Computed values

Task: estimate the r2SCAN result for GeSc₂Se₂Te₂ [I4̄m2] ((001) biaxial strain, ε = +1.6%).
Answer: strain normal to the (001) plane -0.346 %

Task: estimate the PBE result for NaMgSb [P4/nmm] ((001) biaxial strain, ε = -1.2%).
Answer: strain normal to the (001) plane 0.714 %

Q: What does PBE give for Dy2O2Te [I4/mmm] (-0.75% biaxial strain in the (001) plane)?
A: The strain normal to the (001) plane is 0.513 %.

Task: estimate the PBE result for Pb₃ZrTi₂O₉ [Pmm2] ((001) biaxial strain, ε = +1.6%).
Answer: strain normal to the (001) plane -4.526 %

Task: estimate the PBE result for Sc₃Ga₂N₅ [I4/mmm] ((001) biaxial strain, ε = +2.4%).
Answer: strain normal to the (001) plane -1.827 %

Q: What does PBE give for chalcopyrite copper gallium selenide [I4̄2d] ((001) biaxial strain, ε = +1.5%)?
A: The strain normal to the (001) plane is -1.700 %.

Q: What does PBEsol give for Li₂Ag₃ [I4/mmm] ((001) biaxial strain, ε = +0.8%)?
A: The strain normal to the (001) plane is -0.830 %.

Task: estimate the PBEsol result for RuNiGaAl [P4mm] ((001) biaxial strain, ε = -3%).
Answer: strain normal to the (001) plane 3.025 %

Q: What does LDA give for TaNbRu₆ [P4/mmm] ((001) biaxial strain, ε = -1.6%)?
A: The strain normal to the (001) plane is 1.807 %.

Task: estimate the LDA result for tetragonal pentatantalum trisilicide ((001) biaxial strain, ε = -1%).
Answer: strain normal to the (001) plane 0.817 %

Q: What does PBEsol give for Cd₄HgTe₅ [I4̄] ((001) biaxial strain, ε = -1%)?
A: The strain normal to the (001) plane is 1.345 %.

Task: estimate the PBE result for SnPb₂Ge₃ [I4̄m2] ((001) biaxial strain, ε = +0.75%).
Answer: strain normal to the (001) plane -0.800 %

Q: What does PBEsol give for CuInPCl [I2₁2₁2₁] ((001) biaxial strain, ε = -1%) (remark: doubtful)?
A: The strain normal to the (001) plane is 1.366 %.

Q: What does PBE give for Cr₆RuIrN₂ [P4/mmm] ((001) biaxial strain, ε = +2%)?
A: The strain normal to the (001) plane is -1.123 %.

Q: What does PBEsol give for LaYPt₄Ga₄ [P4mm] ((001) biaxial strain, ε = -1%)?
A: The strain normal to the (001) plane is 1.268 %.

Q: What does PBEsol give for Mn₃Sn [I4/mmm] ((001) biaxial strain, ε = +3.6%)?
A: The strain normal to the (001) plane is -3.877 %.